GaAs₅ [Pna2₁, orthorhombic] / r2SCAN+rVV10 / volume: 23.5 Å³ per atom
Li₂GeSe₂ [P2₁/m, monoclinic] / r2SCAN+rVV10 / volume: 23.2 Å³ per atom
Cu₇Sr₂O₉ [P2/m, monoclinic] / HSE / volume: 13.5 Å³ per atom
Bi₄CoMn₇Sb₄ [C2/m, monoclinic] / r²SCAN / volume: 22.4 Å³ per atom
Mo₅TaHgY₉O₃₂ [P2, monoclinic] / GGA-PBEsol / volume: 12.4 Å³ per atom
ZrCuPS [P3m1] / r²SCAN / volume: 18.1 Å³ per atom
BaSrV2O6 [P4/mmm] / r²SCAN / volume: 11.8 Å³ per atom
Ni₃As₂Se [P6₃/mmc, hexagonal] / r²SCAN / volume: 14.5 Å³ per atom
CoFe₃Si₄ [R3, rhombohedral] / r²SCAN / volume: 10.8 Å³ per atom
Bi₂Te [P3̄m1, trigonal] / r2SCAN+rVV10 / volume: 33.4 Å³ per atom
Ta₃HfCu₃O₁₁ [Cc, monoclinic] / r2SCAN+U / volume: 11.9 Å³ per atom
SnBa₃S [Cmcm, orthorhombic] / r²SCAN / volume: 41.3 Å³ per atom